Calculated properties

Q: What does PBE0-D3(BJ) give for the gas-phase reaction Ir(hfac)(cod) → Ir(hfac) + cod (cod: 1,5-cyclooctadiene, hfac: hexafluoroacetylacetonato) (remark: not checked against measurements)?
A: The bond dissociation energy at 298 K (as an enthalpy) is 494.7 kJ mol⁻¹ and the ΔS of reaction at T = 298 K and p = 1 bar is 214 J/(mol K).